Computed values

Within r2SCAN+rVV10, a single Mo adatom on Ir(100) is found to have a closest Ir separation at the energetically most favourable adsorption site of 2.45 Å, a had at the global-minimum site (zero at the clean surface's outermost atom) of 1.59 Å, a net Bader charge at the lowest-energy adsorption site of 0.89 e and an abs(ms) of the adatom from Hirshfeld partitioning, lowest-energy adsorption site of 0.00 μB.